First-principles data

Task: estimate the r2SCAN result for Sc2O2S (P-3m1).
Answer: calculated band gap E_g 2.39 eV